First-principles data

Task: estimate the r2SCAN Berry phase and orbital centroids result for hBN co-doped with C (B sites (-1,0), (1,2) and N sites (0,1), (1,1)), O (N site (-1,1)) and Be (B site (-1,1)) at (+1, 0)% applied strain.
Answer: Δμ 15.2 D